Computed values

crystal  symmetry  theory  mean separation ⟨d⟩ between silver and its 9 closest neighbors [angstrom]
Hf6CuAg5  No. 35  r2SCAN  2.881